compound & space group & system & functional & remark & result \\
\hline
beta-Ga$_2$O$_3$ & - & nearest-neighbor Zn$_{\mathrm{Ga}}$–Li$_{\mathrm{i}}$ pair, in its lowest form at each charge & HSE06 & the supercell may bias an open shell's anisotropy; not checked against measurements & change in formation energy at a hydrostatic volume change of -1.5% (charge +1, Fermi level at the valence band top) 156 meV; change in formation energy at a hydrostatic volume change of +1.5% (charge +1, Fermi level at the valence band top) -149 meV; change in formation energy at +2% biaxial strain in the (001) plane (charge +1, Fermi level at the valence band top) -377 meV; change in formation energy at -1% strain under uniaxial stress along [100] (charge +1, Fermi level at the valence band top) 141 meV; change in formation energy at +1% strain under uniaxial stress along [100] (charge +1, Fermi level at the valence band top) -138 meV \\
4H-SiC & - & nearest-neighbor B$_{\mathrm{C}}$–Ge$_{\mathrm{Si}}$ pair, in its lowest form at each charge & HSE06 & the spin is unsure; not checked against measurements & change in formation energy at a hydrostatic volume change of -1.5% (charge +1, Fermi level at the valence band top) 160 meV; change in formation energy at a hydrostatic volume change of +1.5% (charge +1, Fermi level at the valence band top) -158 meV; change in formation energy at -2% biaxial strain in the (001) plane (charge +1, Fermi level at the valence band top) 278 meV; change in formation energy at -1% strain under uniaxial stress along [100] in the most favourable orientation (charge +1, Fermi level at the valence band top) 102 meV; change in formation energy at +1% strain under uniaxial stress along [100] in the most favourable orientation (charge +1, Fermi level at the valence band top) -20 meV \\
bixbyite In2O3 & Ia-3 & C on O's site next to W on In's site, in its lowest form at each charge & HSE06 & not checked against measurements & change in formation energy at a hydrostatic volume change of -1.5% (charge +3, Fermi level at the valence band top) 68 meV; change in formation energy at a hydrostatic volume change of +1.5% (charge +3, Fermi level at the valence band top) -71 meV; change in formation energy at -2% biaxial strain in the (001) plane in the most favourable orientation (charge +3, Fermi level at the valence band top) 89 meV; change in formation energy at +2% biaxial strain in the (001) plane in the most favourable orientation (charge +3, Fermi level at the valence band top) -117 meV; change in formation energy at -1% strain under uniaxial stress along [110] in the most favourable orientation (charge +3, Fermi level at the valence band top) -15 meV; change in formation energy at +1% strain under uniaxial stress along [110] in the most favourable orientation (charge +3, Fermi level at the valence band top) -49 meV \\
aluminum nitride AlN & - & nearest-neighbor Sc$_{\mathrm{Al}}$–Zr$_{\mathrm{Al}}$ pair, in its lowest form at each charge & HSE06 & not checked against measurements & change in formation energy at a hydrostatic volume change of -1.5% (charge -1, Fermi level at the valence band top) 347 meV; change in formation energy at a hydrostatic volume change of +1.5% (charge -1, Fermi level at the valence band top) -339 meV; change in formation energy at -2% biaxial strain in the (001) plane (charge -1, Fermi level at the valence band top) 1197 meV; change in formation energy at +2% biaxial strain in the (001) plane (charge -1, Fermi level at the valence band top) -1188 meV; change in formation energy at -1% strain under uniaxial stress along [100] in the most favourable orientation (charge -1, Fermi level at the valence band top) 211 meV; change in formation energy at +1% strain under uniaxial stress along [100] in the most favourable orientation (charge -1, Fermi level at the valence band top) -222 meV \\